Simulation summary

| Formula | Case | Method | Result |
|---|---|---|---|
| gaseous 1,3-C4F6⁺ | doublet, cation of: hexafluoro-1,3-butadiene | ωB97X-D3(BJ) | lowest Hirshfeld spin population on one C atom 0.10; highest Hirshfeld spin population on one C atom 0.24 |
| gaseous C2F5 | name: pentafluoroethyl radical | ωB97X-D3(BJ) | lowest Hirshfeld spin population on one C atom 0.07; highest Hirshfeld spin population on one C atom 0.66 |
| gaseous c-C4F8⁺ | doublet, cation of: octafluorocyclobutane | ωB97X-D3(BJ) | lowest Hirshfeld spin population on one C atom 0.04; highest Hirshfeld spin population on one C atom 0.26 |
| gaseous c-C4F6⁻ | doublet, anion of: hexafluorocyclobutene | ωB97X-D3(BJ) | lowest Hirshfeld spin population on one C atom 0.04; highest Hirshfeld spin population on one C atom 0.38 |
| gaseous C2F3Br⁺ | doublet, cation of: bromotrifluoroethylene | ωB97X-D3(BJ) | lowest Hirshfeld spin population on one C atom 0.27; highest Hirshfeld spin population on one C atom 0.28; Hirshfeld spin population on the Br atom 0.21 |
| gaseous i-C3F7 | name: heptafluoroisopropyl radical | ωB97X-D3(BJ) | lowest Hirshfeld spin population on one C atom 0.06; highest Hirshfeld spin population on one C atom 0.65 |